DFT results

Within WC, the Ga3In2Sb5 (100) surface (No. 44) (6.7 Å film) is found to have a computed minimum direct band gap of 0.446 eV. In experiments on bulk Ga0.6In0.4Sb (alloy, F-43m), the band gap is 0.4 eV (polycrystal, 300 K, electrical and optical).
Within DFT-PBEsol, Nb2O8TaV (No. 35) is found to have a D(E) averaged from about 0.4 eV below to about 0.4 eV above E_F of 0.475 states/eV per atom, a spin polarization P close to the Fermi level of 27.39 % and a largest single-site spin moment (m_max) of 1.553 Bohr magnetons.
Within PBE+D3(BJ), gray selenium (Se) is found to have a cell parameter a of 4.127 Å and a unit cell dimension c of 5.119 Å. In experiments on it, a = 4.366, c = 4.959 Å (grey hexagonal).
GaIn2LuO6 (No. 146) was studied in PW91, where its computed largest spacing between adjacent energy levels near the Fermi level equals 1.858 eV and its computed energy of the lowest unoccupied state relative to the highest occupied state equals 1.858 eV.
An isolated sheet of Ga2SSe (No. 164) (1 layer) was studied in PBE+D3(BJ) (remark: doubtful), where its VBM depth below vacuum equals 5.9 eV.
Within DFT-r2SCAN, AlCoMn2 (No. 216) is found to have a largest single-site spin moment (m_max) of 3.620 Bohr magnetons.
Within DFT-PBE, Zn_S^0 in SSeTe2Zn4 (No. 8) (32-atom cell, from the pure elements) is found to have a formation energy of 3.8 eV.
Ba2O9SrZr3 (No. 164) was studied in rigid-ion Morse (force field), where its mean atomic volume equals 15 Å³ per atom.